First-principles data

the gas-phase dissociation SnH3(iPr) → SnH2(iPr) + H / r²SCAN-D4//ωB97X-D3(BJ) (remark: not checked against measurements) / bond cleavage energy at 0 K: 3.08 eV
amorphous indium gallium oxide with an atomic In:Ga ratio of 1:1, O atom (bonded to 2 In and 2 Ga; 3.68 Å from the defect) at interstitial H (charge +1; as a hydroxyl; nearest metals Ga at 2.4 Å, Ga at 2.5 Å, In at 2.5 Å, In at 2.6 Å and Ga at 3.1 Å) / HSE06 on r²SCAN geometries (remark: such values missed their lab check; a learned potential made the glass; the sign means little, as η is near 1) / NQCC C_Q for ¹⁷O: 2.54 MHz
low-density amorphous InGaZnO$_{4}$ (4.75 g/cm³), O atom (bonded to 1 In, 1 Ga and 1 Zn; 3.27 Å from the defect) at interstitial H (charge -1; as a hydroxyl; nearest metals Ga at 2.5 Å, Zn at 2.7 Å, In at 2.8 Å, In at 3.1 Å and In at 3.1 Å) / DFT-r2SCAN (remark: not checked against measurements; a learned potential made the glass; metals trap two of the electrons, and in HSE06 such forms are almost never as stable as charge +1; includes a lasting rearrangement of the glass; without the cell's charged background, about 0.2 eV higher per unit of positive charge; with the core hole its sign may differ) / ΔE$_{B}$(O 1s, initial state) with respect to the pristine-film O average: -0.04 eV / O 1s binding energy shift without final-state effects, relative to the same atom in the absence of the defect: 0.05 eV
gaseous Mo(CO)3(PH3)⁺, doublet, cation of: tricarbonyl(phosphine)molybdenum / ωB97X-D3(BJ) / highest Hirshfeld spin population among the CO ligands: 0.07 / Hirshfeld spin population on the PH₃ ligand: 0.04
β-Ga2O3 in C2/m, interstitial H next to interstitial O, in its lowest form at each charge / DFT-HSE06 (remark: the pair may not be bound; the supercell may bias an open shell's anisotropy; not checked against measurements) / slope of defect formation energy vs. (001) biaxial tensile strain, charge state +2, Fermi level at VBM: -184 meV/% / dE_f/dε (uniaxial stress ∥ [100], tensile ε > 0, q = +2, E$_{F}$ = E$_{VBM}$): -35 meV/%
the reaction Ru(Me-amd)2(CO)2* → Ru(Me-amd)2(CO)* + CO* on Ru(0001) precovered with 10.1 H per nm², 1.59 nm² cell, Me-amd: N,N'-dimethylacetamidinate / harmonic transition-state theory on optB88-vdW//rev-vdW-DF2 (remark: the same calculation in rev-vdW-DF2 missed its lab check on clean surfaces' barriers; the search may have missed a lower arrangement of the layer; any barrier to entering the layer is left out; may be too fast, as any rise to the separated fragments isn't counted) / decadic logarithm of the reactive sticking coefficient at 300 °C in the absence of blocking by the layer: 0.0
amorphous Ga-Zn oxide (Ga:Zn = 1:2), O atom (neighbours Zn at 1.97 Å (which has 4 O), Zn at 1.98 Å (4 O), Zn at 1.99 Å (5 O), Zn at 2.06 Å (4 O); 2.74 Å from the defect) at an O vacancy (charge +1; the missing O was bonded to 1 Ga and 2 Zn; nearest metals Zn at 1.4 Å, Ga at 1.8 Å, Zn at 3.0 Å, Zn at 3.3 Å and Ga at 3.4 Å) / LAK on r²SCAN geometries (remark: not checked against measurements; a learned potential made the glass; this form is never the stable one in HSE06) / ¹⁷O isotropic hyperfine coupling constant: -41.0 MHz / oxygen-17 principal hyperfine parameter A of smallest magnitude: -30.8 MHz / intermediate-magnitude principal component of the oxygen-17 hyperfine interaction: -31.4 MHz / largest-magnitude principal component of the oxygen-17 hyperfine interaction: -60.7 MHz
clean Cu$_{2}$O(111), ordered monolayer of the amine C18H39N (R-NH2 → RNH2*, R = octadecyl) / r²SCAN+rVV10 on rev-vdW-DF2 geometries (remark: not checked against measurements; a non-stoichiometric surface may be more stable; a small difference, which magnifies errors; at one density or more, not every molecule is bonded to the surface; at one density or more, includes a rearrangement of the surface) / ΔE per added molecule (3.23 → 4.84 molecules/nm², ΔE < 0 favorable): -2.2 eV
dissociative ionization of gas-phase SnHBr$_{2}$ by electron impact to give SnHBr⁺ + Br + 2e⁻ / r²SCAN-D4//ωB97X-D3(BJ) (remark: not checked against measurements) / thermochemical threshold at 0 K: 10.96 eV
amorphous HfO$_{2}$ surface with an OH density of 6.7 nm⁻², reaction Hf(NMe2)4 → HfC8H24N4(H)* (in which the surface's O-H bond parts, with what it took from the surface in brackets; Hf(NMe2)4 = tetrakis(dimethylamido)hafnium) at a full inhibitor layer of ethanol (bound by EtOH + OH* → C2H5O* + H2O; 5.9 per nm²), 1.19 nm² supercell / ωB97M-V//r²SCAN+rVV10 (remark: not checked against measurements; one patch of a glass that a learned potential made) / TS energy relative to separated reactants: 1.37 eV / transition-state energy relative to the adsorbed state: 2.34 eV / shift of the transition-state energy by the inhibitor, inhibited less uninhibited surface, each at its best site: 4.01 eV
the reaction MoO2F* → MoO2* + F* on Mo(110) precovered with 10.7 O per nm², 1.12 nm² cell / r²SCAN+rVV10//rev-vdW-DF2 (remark: this method puts whole depositions too far uphill; the layer rearranges into a higher form than its reference, and a lower one may exist; the layer has a lower arrangement that the search missed) / reaction energy for separately adsorbed reactants and products: 1.12 eV
α-aluminium oxide in R$\bar{3}$c, no. 167, antimony atom occupying an aluminum lattice site (SbAl), spin-polarized, total moment 1 μB at charge state +1 and 0 μB at charge state 0 / DFT-HSE06 (remark: one charge is never the lowest (negative U); from an extrapolated curve; such barriers missed their lab check, and real ones can be far lower) / electron capture barrier E$_{b}$ (classical, CCD, initial charge state q = +1): 0.98 eV
(Gd,Ge):Hf$_{0.5}$Zr$_{0.5}$O$_{2}$, tetragonal P42/nmc, 12.5% Gd plus 6.25% Ge cation-site substitution with compensating vacancies on 3.12% of O sites, no applied stress, one SQS realization with cell contents Hf$_{13}$Zr$_{13}$Gd$_{4}$Ge$_{2}$O$_{62}$ / r²SCAN+rVV10 (remark: not checked against measurements; the tetragonal cell is distorted, and is tetragonal only on average) / ε$_{∞}$ (mean): 4.77
an isolated pair of neutral Si and La atoms, lowest electronic state found, spin-unrestricted / scalar-relativistic r²SCAN / N↑ − N↓ at 0.35 Å separation: 1 / N↑ − N↓ at 0.4 Å separation: 1 / N↑ − N↓ at 0.45 Å separation: 3 / N↑ − N↓ at 0.5 Å separation: 3 / N↑ − N↓ at 0.6 Å separation: 1 / N↑ − N↓ at 0.7 Å separation: 3
isolated neutral Cl–K atom pair, lowest state identified, atoms colliding head-on, vs. initial relative kinetic energy / scalar-relativistic CCSD(T) (remark: not checked against measurements) / distance of closest approach r$_{0}$ at E = 1 eV: 1.865 Å / distance of closest approach r$_{0}$ at E = 3 eV: 1.779 Å / distance of closest approach r$_{0}$ at E = 10 eV: 1.583 Å / distance of closest approach r$_{0}$ at E = 30 eV: 1.287 Å / distance of closest approach r$_{0}$ at E = 100 eV: 0.970 Å / distance of closest approach r$_{0}$ at E = 300 eV: 0.711 Å
HCl-mediated Ge–Te bond scission in the GeTe model cluster GeH$_{2}$(OH)-TeGeH$_{3}$ in water, adduct-free direct pathway, 1 M etchant as a preformed complex, 3 added explicit waters / r²SCAN-D4/SMD//B3LYP-D4 (remark: this method missed its lab check) / activation free energy at 25 °C (largest rise from the reactants or any earlier minimum): 56.8 kJ/mol / log10(k$_{Eyring}$/s⁻¹) per bond at 25 °C with 1 mol/L pre-associated etchant: 2.8
bare Pt(111), removal of one surface atom as Pt(g), 0.80 nm² cell / RPBE//r²SCAN+rVV10 (remark: not checked against measurements; an upper bound; r2SCAN+rVV10's magnetism here may be an artefact) / removal energy of the most easily removed site found, with surface species providing any ligands: 5.82 eV
ZrO$_{2}$ with the monoclinic P21/c crystal structure, polar-phase (001) in-plane lattice, ε$_{∥}$ = +1%, this phase in its lowest-energy epitaxial orientation / r²SCAN+rVV10 / monoclinic angle: 99.0 ° / V per cation: 35.20 Å^3 / average biaxial film stress σ$_{f}$ (compressive negative): 3.4 GPa
rock-salt GaN co-doped with 4.17 at.% Ca and 4.17 at.% Ti (cation basis), no applied stress, one SQS realization with cell contents Ga$_{44}$Ca$_{2}$Ti$_{2}$N$_{48}$ / r²SCAN+rVV10 / V per cation: 19.09 Å^3
initially bare cubic TaN(100), after replacing 2.6 N per nm² by O, 0.77 nm² cell / rev-vdW-DF2//r²SCAN+rVV10 (remark: a rebuilt layer, which a real surface needn't reach; r2SCAN+rVV10's magnetism here may be an artefact; the starting surface has a lower form) / electron work function: 5.03 eV / Φ(modified) − Φ(unmodified): 1.52 eV
diamond cubic silicon in Fd$\bar{3}$m, no. 227, gold at a substitutional site next to a monovacancy (AuSi–VSi), charge -1, atom: Si with 3 Si at 2.36 to 2.43 Å and 1 Au at 2.65 Å, 2.1 Å from the defect / PBEsol ΔSCF on r²SCAN geometries (remark: such values missed their lab check; one k-point can split like atoms by about 0.3 eV; the frozen core may make Si's shifts 10 to 20% too large) / Si 2p binding energy shift with respect to the pristine bulk: -0.19 eV
gas-phase dissociative ionization e⁻ + Hf(EtCp)(NMe2)2 → Hf(EtCp)(NMe2)⁺ (rearranged) + NMe2 + 2 e⁻ / r²SCAN-D4//ωB97X-D3(BJ) (remark: not checked against measurements) / thermochemical threshold at 0 K: 8.87 eV
wurtzite AlN in P63mc, C on N's site, in its lowest form at each charge / DFT-r2SCAN (remark: not checked against measurements) / relaxation volume in charge state +1 with the Fermi level at the valence band maximum: 4.6 Å^3 / relaxation volume for q = +1, E$_{F}$ at the CBM: 11.4 Å^3 / slope of defect formation energy vs. (001) biaxial tensile strain, charge state +1, Fermi level at VBM: -30 meV/% / strain derivative of the defect formation energy for uniaxial stress along [100] (tensile strain positive), charge state +1, E$_{F}$ at the VBM, minimum over defect orientations: -32 meV/% / maximum strain derivative of the defect formation energy over orientations, uniaxial tension along [100], charge state +1, Fermi level at the VBM: 31 meV/%
pre-reactive complex for the protonolysis reaction SnCl$_{2}$ + HCOOH → Sn(HCOO)Cl + HCl in the gas phase, multiplicity = 1 / ωB97X-D3(BJ) / ΔS with respect to the free reactants at 298 K and 1 bar: -156.4 J/(mol K) / sum of Hirshfeld atomic charges Σq over the fragment from reactant 1: -0.13 e